Calculated properties

Calculations on tetragonal TiRu2Al (space group P4/mmm, tetragonal) with DFT (PBEsol) yield a calculated VBM–CBM gap of 0.00 eV.

With PBEsol+D3(BJ), we obtain for trigonal CaZn2S2Se (space group P3m1, trigonal) a calculated VBM–CBM gap of 1.66 eV.

Calculations on trigonal gallium antimonate (GaSbO4) (space group P3121, trigonal) (fixed GaAsO4 cell) with DFT (PBE) yield a calculated VBM–CBM gap of 1.97 eV.

Calculations on tetragonal In2PAs (space group P-4m2, tetragonal) with DFT (PBEsol) yield a calculated VBM–CBM gap of 0.00 eV.

Calculations on tetragonal ZrWO5 (space group I4mm, tetragonal) (at 3 GPa) with DFT (PBE) yield a calculated VBM–CBM gap of 1.48 eV.

Experimentally, unstrained InN (zincblende, F-43m) has a band gap of 0.61 eV (direct). Calculations on zinc-blende indium nitride (+2% isotropic strain within the (111) plane) with HSE03 (remark: doubtful: the step to a band edge, which was taken from another method's bands, may not hold here) yield a calculated VBM–CBM gap of 0.00 eV.

Calculations on trigonal Ga2AlPAs2 (space group P3m1, trigonal) (-1% isotropic strain within the (0001) plane) with GW (G0W0 from PBE) yield a calculated VBM–CBM gap of 1.62 eV.

Experimentally, LiNbO3 (R3c) has an optical gap of 3.8 eV (optical absorption). With revPBE, we obtain for paraelectric lithium niobate a calculated VBM–CBM gap of 2.33 eV.